Simulation summary

With r2SCAN+SOC, we obtain for a neutral Al vacancy (next to 2 Cu and 5 Pt) in Al$_{4}$CuPt$_{3}$ (R3) (32-atom cell, from the pure elements) (remark: doubtful: it includes the strain energy of another functional's geometry) a defect formation energy of 1.57 eV.